Computed values

Cs4HfSnCl12 (R-3m) by PBEsol => energy of formation -1.8 eV per atom
MoZrSe4 (No. 187), -1% biaxial strain in the (0001) plane by GFN1-xTB (tight binding) (remark: doubtful: it relaxed to a cell whose proportions differ from the given one's by over 8%) => lowest optical phonon at the zone centre (negative if imaginary) 14.14 cm⁻¹
Ag2Cu2PF (No. 99), at 5 GPa by SevenNet-l3i5 (machine-learned potential) => volume 14 Å³ per atom
WSTe (P63mc) by PBE+D3(BJ) => volume 20 Å³ per atom
InGa2Al2Sb5 (No. 44), -2% biaxial strain in the (100) plane by PBE+D3(BJ) => theoretical smallest direct gap 0.342 eV
Ni2GeSi (No. 25) by PBE => volume 13 Å³ per atom
CuAu-type CuInSe2, at 2 GPa by vdW-DF2 => lowest optical phonon at the zone centre (negative if imaginary) 45.59 cm⁻¹
ZrSiO4 (No. 216) by HSE06 => theoretical smallest direct gap 6.468 eV
Zr2WMoS8 (No. 6), +1% biaxial strain in the (001) plane by GFN1-xTB (tight binding) (remark: doubtful: it relaxed to a cell whose proportions differ from the given one's by over 8%) => energy relative to the unstrained cell 2.099 meV/atom, mean in-plane stress, positive in tension 1.699 GPa
tetragonal GeO2, -3% biaxial strain in the (001) plane by PBE+D2 => theoretical band gap 1.5 eV [measured: unstrained GeO2 (rutile, P42/mnm): band gap 4.68 eV]
YIn2GaO6 (No. 146), -1% uniaxial strain along [1-100] by PBE => lattice constant a 5.463 Å, lattice constant c 14.59 Å, density 6.349 g/cm³, mean distance to the nearest neighbour 2.079 Å, shortest distance from Ga to its first shell of neighbours 1.974 Å, longest distance from Ga to its first shell of neighbours 2.145 Å
Zr3CoNi4Si4 (No. 6) by PBEsol => volume 14 Å³ per atom
MgFeO2 (No. 47), +1% biaxial strain in the (001) plane, other dimensions held by PBEsol (remark: doubtful) => density of states within about 0.4 eV of the Fermi level 0.704 states/eV per atom
CdHgSTe (Pmm2), +0.5% biaxial strain in the (001) plane by PET-MAD-S 1.6 (machine-learned potential) => energy relative to the unstrained cell 0.194 meV/atom, mean in-plane stress, positive in tension 0.202 GPa
Pb2ZrHfO6 (No. 25) by MACE-MPA-0 (machine-learned potential) (remark: without LO-TO splitting) => top optical phonon 691 cm⁻¹
HfTi3Si4 (No. 6), +0.5% biaxial strain in the (001) plane by PET-OMat-S (machine-learned potential) => energy relative to the unstrained cell 0.644 meV/atom, mean in-plane stress, positive in tension 1.321 GPa
AuIn3 (No. 223) by r2SCAN => energy of formation 0.0 eV per atom
MoC2 (P6222) by r2SCAN => volume 9 Å³ per atom
Mn2GaAl (No. 47), spins alternating (010) planes by LDA => net moment 0.0 μB per atom
Al3NPAs (P3m1), +1.2% uniaxial strain along [0001] by PET-OMat-S+D3(BJ) (machine-learned potential) => energy relative to the unstrained cell 1.397 meV/atom, uniaxial stress, positive in tension 2.127 GPa
Sn3S2Te (No. 139) by MACE-MPA-0 (machine-learned potential) => energy of formation -0.3 eV per atom
Nb2WMoS8 (No. 25), on the lattice of Nb2WMoSe8 by PBEsol => theoretical band gap 0.0 eV
InLiP2O6 (No. 5) by PBE+D3(BJ) => density 3.905 g/cm³, mean distance to the nearest neighbour 1.692 Å, lattice constant a 5.128 Å, lattice constant b 8.865 Å, lattice constant c 5.505 Å, β of the conventional cell 108.1 °
CdZnO2 (No. 156), -1% biaxial strain in the (0001) plane by PBE (remark: doubtful: so small a gap may close between the k-points) => theoretical band gap 0.0 eV
Cu2GaAlO4 (No. 12) by PBE (remark: without LO-TO splitting) => top optical phonon 703 cm⁻¹
CaMnO3 (Pm-3m) by PET-OMat-S (machine-learned potential) => volume 11 Å³ per atom
HfTa3N4 (P4/mmm), on the lattice of HfZr3N4 by PBE => theoretical band gap 0.0 eV
PtCo3Ti2Si2 (No. 6) by LDA => density of states within about 0.2 eV of the Fermi level 0.781 states/eV per atom
BaGa2ZrO6 (No. 123) by PBE => hole mass (harmonic mean over directions) 1.103 m_e
HfTiO4 (No. 7), -2.4% biaxial strain in the (001) plane by PBEsol (remark: without LO-TO splitting) => top optical phonon 799 cm⁻¹
GeSi2N4 (No. 6), +0.75% biaxial strain in the (100) plane by HSE06@PBE => theoretical smallest direct gap 4.971 eV
ZnIn6SiN8 (No. 156) by GFN1-xTB (tight binding) => volume 16 Å³ per atom